Compound  Symmetry  Functional  Remark  Highest optical phonon frequency at Γ [1/cm]
I$_3$PbRb  I4/mcm  PET-OMat-S (machine-learned potential)  without LO-TO splitting  110
Cu$_4$MgTa  F$\bar{4}$3m  EAM (force field)  without LO-TO splitting  332